1. reaction Co(CH3CH(CH3)NC(CH2)NCH(CH3)CH3)(iPr-amd)* → Co(iPr-amd)* + CH3CH(CH3)NC(CH2)NCH(CH3)CH3* on Si-terminated CoSi2(111), iPr-amd: N,N'-diisopropylacetamidinate: rev-vdW-DF2 cobalt-nitrogen distance in the activated complex (bond being broken) 2.69 angstrom, abs(ν_imag) at the TS, rigid slab 91 cm⁻¹, net atomic Bader charges summed over the adsorbate in the transition state -1.54 e, E_ZPE(TS) − E_ZPE(IS) -0.03 eV
2. dititanium nitride (Ti2N) (P4_2/mnm), C bound to the N vacancy: r2SCAN (remark: not checked against measurements; the lowest interstitial has a host atom off its site, which may take a high barrier to reach; in the undisturbed crystal it would dissolve less, bind to vacancies much more strongly and perhaps move faster) log₁₀(N_vac/N_host) for a trapped C fraction of 0.5 at T = 100 °C -26.7, log₁₀(N_vac/N_host) for a trapped C fraction of 0.5 at T = 400 °C -14.5, log₁₀(N_vac/N_host) for a trapped C fraction of 0.5 at T = 800 °C -8.9
3. hydroxylated α-quartz SiO2(0001) (9.7 geminal silanols/nm²), ordered monolayer of the aminosilane C10H17NSi (O-H* + R-SiMe2(NMe2) → O-SiMe2R* + HNMe2, R = phenyl): rev-vdW-DF2 (remark: not checked against measurements; a small difference, which magnifies errors; at one density or more, includes a rearrangement of the surface) energy change per molecule added on taking the packing density from 2.44 to 3.25 per nm² (negative if energy is released) 1.5 eV
4. amorphous In-Ga-Zn oxide (In:Ga:Zn = 2:2:1), 28 Ga atoms, defect-free, quenched sample 6: r2SCAN (remark: such values missed their lab check; a learned potential made the glass) mean absolute ⁷¹Ga quadrupolar coupling constant C_Q over all sites 16.2 MHz, mean absolute ⁷¹Ga C_Q of the 19 GaO4 sites 16.5 MHz, mean absolute ⁷¹Ga C_Q of the 9 GaO5 sites 15.6 MHz
5. hydroxylated monoclinic ZrO2(-111), with 4.5 bridging OH per nm², reaction [C6H6N]* + MoCl5 → Cl* + [C6H6N]MoCl4* at a full inhibitor layer of aniline (bound by aniline + OH* → C6H6N* + H2O; 2.3 per nm²), 1.33 nm² cell: optB88-vdW//r2SCAN+rVV10 (remark: not checked against measurements; from a constrained structure, not a true saddle) ΔETS (vs. separated reactants) -1.28 eV, activation energy from the adsorbed state 0.57 eV
6. AlN(10-10) fully covered by OH on the top Al sites and H on the top N sites, one per site, reaction O-H* + HfCl4 → O-HfCl3* + HCl (first ligand exchange), in-plane supercell area 0.93 nm²: ωB97M-V//r2SCAN+rVV10 (remark: not checked against measurements) reactant adsorption energy (negative if bound) -2.60 eV
7. Pt substituting for one Al atom in the top layer of Al/Ni-terminated NiAl(110): BEEF-vdW on rescaled rev-vdW-DF2 geometries (remark: the same calculation in rev-vdW-DF2 missed its lab check on pure metals) formation energy of substitutional Pt on the Al site (referenced to the elemental solids) 0.66 eV, segregation energy E_seg with respect to the same type of site at a depth of 4.2 Å (negative if this site is favoured) -0.02 eV
8. gas-phase reaction Ru(chd)(CO)2 + cyclo[NHSiH2NHSiH2] → RuH(cyclo[NSiH2NHSiH2])(chd)(CO)2, second reactant: a molecular model of a silazane ring of two Si; surface modeled: silicon nitride; chd: 1,3-cyclohexadiene: ωB97X-D3(BJ) (remark: the path may end in a higher isomer of the product) interatomic distance of the former H–N bond in the product 3.67 angstrom, Mayer bond index for the cleaved H-N bond in the product 0.00, Ru–H internuclear separation for the product's new bond 1.61 angstrom, Mayer bond order (MBO) of the newly formed Ru–H bond in the product 0.75, Ru–N internuclear separation for the product's new bond 2.12 angstrom, Mayer bond order (MBO) of the newly formed Ru–N bond in the product 0.64
9. aqueous cleavage of the Si-O bond of Si(OSi(OH)3)2F-OSi(OH)3 (a cluster model of SiO2) by HF, explicit solvation by 3 further H2O, 1 mol dm⁻³ etchant, by an associative mechanism: ωB97M-V/SMD//B3LYP-D4 (remark: this method missed its lab check) gas-phase electronic contribution to ΔG‡ at 25 °C 58.3 kJ mol⁻¹, continuum solvation component of the Gibbs free energy barrier at 25 °C -72.1 kJ mol⁻¹, contribution of the zero-point energy change to the free energy of activation at 25 °C 9.3 kJ mol⁻¹, thermal enthalpy contribution to the Gibbs free energy of activation at 25 °C -3.6 kJ mol⁻¹, −TΔ‡S (25 °C) 61.1 kJ mol⁻¹
10. gallium nitride (GaN) (P6_3mc), wurtzite phase, (10-10) biaxial tension, equal in-plane strains, zero stress normal to the plane: RPBE true stress averaged over the two in-plane directions at ε_biax = 0.8% 2.70 GPa, true stress averaged over the two in-plane directions at ε_biax = 2% 6.50 GPa, true stress averaged over the two in-plane directions at ε_biax = 4% 12.1 GPa, true stress averaged over the two in-plane directions at ε_biax = 6% 16.9 GPa, true stress averaged over the two in-plane directions at ε_biax = 8% 20.7 GPa, true stress averaged over the two in-plane directions at ε_biax = 10% 23.5 GPa
11. one Mn atom on free-standing pristine monolayer InSe: RPBE on r2SCAN+rVV10 geometries (remark: not checked against measurements; the top is a crossing of two electronic states; may not be converged) barrier to cross the sheet from its most stable binding site 0.65 eV
12. nitrogen substituting for oxygen in amorphous indium gallium oxide with In:Ga = 1:1, averaged over sites, EF = CBM, ½N2 and ½O2 references: r2SCAN (remark: a learned potential made the glass; not checked against measurements, and a related check on crystals missed; a single hole may be bound too weakly) defect formation energy E^f[X^q] for q = 0 4.63 eV
13. Mo((CH3)3CN)2(N(CH3)2) adsorbed on Mo/N-terminated β-Mo2N(001): r2SCAN+rVV10//rev-vdW-DF2 (remark: the same calculation in rev-vdW-DF2 missed its lab check; the program warned about an electronic state) energy of formation from Mo(s), CH4(g), NH3(g) and H2(g) 4.76 eV
14. SiCl4 on an otherwise clean Ru(10-10) surface, molecular adsorption, coverage 1.09 nm⁻²: rev-vdW-DF2 (remark: at best metastable, as a reacted form is lower in r2SCAN+rVV10) shortest bond length between an Si atom of the adsorbate and an Ru atom of the surface 2.35 angstrom
15. rutile tin dioxide (P4_2/mnm), Fe_Sn, charge -1, spin 5/2, about D2h symmetry, nucleus: O with 2 Sn at 2.03 to 2.04 Å and 1 Fe at 2.04 Å, 2.04 Å from the atom with the most spin, mean of 4 alike: r2SCAN on HSE06 geometries nuclear quadrupole coupling constant of ¹⁷O 5.49 MHz, spin density integrated over the atom's Voronoi cell 0.114 electrons
16. gas-phase dissociative electron attachment e⁻ + Te(SiMe3) → Te + SiMe3⁻: CCSD(T)//ωB97X-D3(BJ) (remark: not checked against measurements) thermodynamic threshold energy at 0 K 1.93 eV
17. Os (P63/mmc), free-standing 1.24 nm diameter [0001] nanowire, 37 atoms per repeat, 300 K, current along the wire: RPBE on rescaled r2SCAN geometries (remark: not checked against measurements; functionals differ widely on its moments; the k-mesh may miscount a channel) ballistic conductance at E − EF = -0.2 eV 15.1 G₀, ballistic conductance at E − EF = -0.1 eV 14.0 G₀, ballistic conductance at E − EF = +0.1 eV 12.6 G₀, ballistic conductance at E − EF = +0.2 eV 13.0 G₀
18. amorphous Al2O3 with 7.2 OH per nm², reaction [C5H9O2]* + Mo(CO)6 → [C5H9O2]Mo(CO)5* + CO at a full inhibitor layer of pivalic acid (bound by tBuCOOH + OH* → C5H9O2* + H2O; 3.6 per nm²), 1.11 nm² cell: r2SCAN+rVV10 (remark: one patch of a glass that a learned potential made; the slab has a lower form) Bader partial charge on the reacting O atom in the transition-state structure -1.26 e, Bader partial charge on the reacting Mo atom in the transition-state structure 1.42 e, Bader partial charge on the reacting C atom in the transition-state structure 1.16 e
19. Mo3Si (Pm-3n), H trapped at a vacancy of Si, H next to 3 Mo: r2SCAN energy quantum of the softest of the three localised hydrogen vibrations with the host held fixed 104 meV, second-lowest of the three local vibrational mode energies of H (host atoms fixed) 104 meV, highest H vibrational frequency ħω in the rigid-lattice approximation 116 meV
20. N on O's site in amorphous In-Ga-Zn oxide (In:Ga:Zn = 5:1:6), mean over sites: HSE06 (relaxed in HSE06) (remark: a learned potential made the glass; not checked against measurements, and a related check on crystals missed) effective Hubbard correlation energy U of the defect -0.04 eV
21. diamond cubic Si (Fd-3m), Bi on Si's site next to a vacancy of Si, net spin 2 μB at charge +1 and 1 μB at charge 0: HSE06 (remark: the spin is unsure; may be a broken-symmetry spin state; such barriers missed their lab check, and real ones can be far lower) hole capture barrier from Marcus theory (initial charge state 0) 0.03 eV
22. zinc-blende ZnSe (F-43m), Sn_Zn: HSE06 emission linewidth at 300 K for hole capture by the +1 charge state 0.39 eV
23. amorphous In-Ga oxide (In:Ga = 2:1), Ga atom (neighbours O at 1.90, 1.91, 1.97 and 2.02 Å; H at 1.72 Å; nearest metal Ga at 3.11 Å; 1.72 Å from the defect) at an O vacancy holding one H (charge +1; as H on metal; the missing O was bonded to 1 In and 2 Ga; nearest metals Ga at 2.1 Å, Ga at 2.5 Å, In at 3.1 Å, Ga at 3.2 Å and Ga at 3.6 Å): LAK ΔSCF on r2SCAN geometries (remark: not checked against measurements; a learned potential made the glass; without the cell's charged background, about 0.2 eV higher per unit of positive charge) Ga 2p core-level shift (CLS) from the mean Ga binding energy in the pristine film 0.04 eV
24. polar orthorhombic (Pca21) HfO2 with La on 12.5% of the cation sites, Ge on 6.25% of the cation sites and compensating vacancies on 3.12% of the O sites, stress-free, one quasi-random Hf26La4Ge2O62 cell, uniform polarization reversal through the tetragonal structure: r2SCAN+rVV10 (remark: not checked against measurements; the polar phase is strongly distorted; the tetragonal structure is distorted; the reversed state isn't stable) activation energy to reach the tetragonal phase 25.6 meV per formula unit
25. gas-phase dissociative ionization e⁻ + PCl2(OtBu) → PCl(OtBu) + Cl⁺ + 2 e⁻: r2SCAN-D4//ωB97X-D3(BJ) (remark: not checked against measurements) thermodynamic threshold energy at 0 K 16.46 eV
26. the gas-phase dissociation ScCl3(NH3) → ScCl2(NH3) + Cl: PBE0-D3(BJ)//ωB97X-D3(BJ) (remark: not checked against measurements) bond dissociation energy at 0 K 5.23 eV
27. amorphous In-Ga-Zn-O (In:Ga:Zn = 5:1:3), O atom (bonded to 2 In, 1 Ga and 1 Zn; to 1 In and 2 Ga without the defect; 3.83 Å from the defect) at interstitial H (charge -1; as a hydroxyl; nearest metals Ga at 2.4 Å, In at 2.4 Å, In at 2.7 Å, Ga at 2.9 Å and In at 2.9 Å): r2SCAN (remark: not checked against measurements; a learned potential made the glass; the structure isn't a minimum in HSE06; metals trap two of the electrons, and in HSE06 such forms are almost never as stable as charge +1; includes a lasting rearrangement of the glass; without the cell's charged background, about 0.2 eV higher per unit of positive charge; with the core hole its sign may differ) initial-state oxygen 1s core-electron binding energy minus its mean value in the film without defects -0.14 eV, initial-state chemical shift of the O 1s XPS binding energy from the same atom's defect-free value -0.51 eV
28. the gas-phase reaction GaH2(OH) → GaH2 + OH: PBE0-D3(BJ) Ga-L bond length in the reactant (L = leaving ligand, bound through O) 1.781 angstrom, summed Wiberg-Mayer bond order to the departing ligand 0.92, inverse compliance constant of the breaking bond 371 N/m, q_Bader(LG), reactant (LG = leaving group) -0.65 e, unrelaxed electronic dissociation energy 455 kJ mol⁻¹
29. Pca2₁ Hf0.5Zr0.5O2 with 3.12% Ce on the cation sites, stress-free, single Zr16Hf15CeO64 special quasirandom structure, lowest-barrier path found without constraints for polarization reversal in 32 formula units: PBEsol (remark: not checked against measurements; its saddle is one of uniform reversal) ferroelectric switching barrier 50.6 meV per formula unit
30. gaseous N,N'-di-tert-butylacetamidine (HtBu-amd), C atom (bonded to 2 N and C), free gas-phase molecule: r2SCAN ΔSCF on r2SCAN+rVV10 geometries C 1s CEBE (vs. vacuum, calibrated to one measured line) 291.88 eV, EB(C 1s) − EB(C 1s of C bonded to 4 H in gas-phase CH4) 1.04 eV, ΔBE_initial(C 1s) vs. C bonded to 4 H in CH4(g) 2.32 eV, C 1s final-state shift (screening part only) vs. C bonded to 4 H in CH4(g) -1.28 eV
31. A-type lanthanum oxide, Sr_La, lowest formation energy configuration for each q: HSE06 (remark: not checked against measurements) relaxation volume at charge -1, Fermi level at the top of the valence band 2.4 Å^3, V_rel (q = -1, EF = CBM) 1.6 Å^3, biaxial strain coefficient of the formation energy ((001) plane, tensile strain positive) in charge state -1, Fermi energy at the valence-band maximum -48 meV/%, strain sensitivity of the charged-state formation energy at the VBM, q = -1, uniaxial tensile stress along [100], signed per unit tensile strain -8 meV/%
32. gas-phase dissociative ionization e⁻ + MoCl3(PMe3)2 → MoCl2(PMe3)2⁺ + Cl + 2 e⁻: ωB97M-V//ωB97X-D3(BJ) (remark: not checked against measurements; a ground state's spin is unsure) thermodynamic threshold energy at 0 K 9.62 eV